First-principles data

PET-OMat-S (machine-learned potential) predicts that GeSiCSn [R3m] has a ΔEf of 0.36 eV/atom.
HSE06 predicts that SrZnCdF6 [P312] has a ΔEf of -2.94 eV/atom.